- CaMgPb (space group P4/nmm), start: HSE06: G₀W₀@HSE06 with spin-orbit coupling margin of the class by G0W0 0.07 eV, inversion energy by G0W0 (negative if inverted) 0.07 eV, lasting inversion energy by G0W0 0.07 eV
- InSbTe (space group P-3m1), start: HSE06: G₀W₀@HSE06 with spin-orbit coupling margin of the class by G0W0 0.40 eV, inversion energy by G0W0 (negative if inverted) 0.40 eV
- InSn₂Te (space group P3̄m1), start: HSE06: G₀W₀@HSE06 with spin-orbit coupling margin of the class by G0W0 0.04 eV, inversion energy by G0W0 (negative if inverted) -0.04 eV, lasting inversion energy by G0W0 0.00 eV
- CdZnSnSb₂Se (space group P3m1), start: HSE06: G₀W₀@HSE06 with spin-orbit coupling margin of the class by G0W0 0.22 eV, inversion energy by G0W0 (negative if inverted) -0.22 eV, lasting inversion energy by G0W0 -0.22 eV
- BaIn₂BiSb (space group R3̄m), start: HSE06: G₀W₀@HSE06 with spin-orbit coupling margin of the class by G0W0 0.68 eV, inversion energy by G0W0 (negative if inverted) -0.90 eV, lasting inversion energy by G0W0 -0.68 eV
- Li₂AuSb (space group F4̄3m), start: HSE06: G₀W₀@HSE06 with spin-orbit coupling margin of the class by G0W0 0.48 eV, inversion energy by G0W0 (negative if inverted) -0.64 eV, lasting inversion energy by G0W0 -0.48 eV
- SrPb₂ (space group P3̄m1), start: HSE06: G₀W₀@HSE06 with spin-orbit coupling margin of the class by G0W0 0.14 eV, inversion energy by G0W0 (negative if inverted) -2.85 eV, lasting inversion energy by G0W0 -0.14 eV
- Na₂Hg₂Te₃ (space group R3̄m), start: r²SCAN: G0W0's levels and their symmetry (from r2SCAN, with HSE06's spin-orbit coupling) margin of the class by G0W0 0.13 eV, inversion energy by G0W0 (negative if inverted) -0.18 eV
- NaIn₄As₃ (space group P3̄m1), start: HSE06: G₀W₀@HSE06 with spin-orbit coupling margin of the class by G0W0 0.22 eV, inversion energy by G0W0 (negative if inverted) -0.22 eV, lasting inversion energy by G0W0 -0.22 eV
- Bi2Sb (space group R-3m), start: HSE06: G₀W₀@HSE06 with spin-orbit coupling margin of the class by G0W0 0.05 eV, inversion energy by G0W0 (negative if inverted) -1.62 eV, lasting inversion energy by G0W0 -0.05 eV
- PbGeAs2 (space group I-42d), start: HSE06: G₀W₀@HSE06 with spin-orbit coupling margin of the class by G0W0 1.59 eV, inversion energy by G0W0 (negative if inverted) 1.59 eV, lasting inversion energy by G0W0 1.59 eV
- Pb₂PoS (space group R3̄m), start: HSE06: G₀W₀@HSE06 with spin-orbit coupling margin of the class by G0W0 0.38 eV, inversion energy by G0W0 (negative if inverted) -0.40 eV, lasting inversion energy by G0W0 -0.38 eV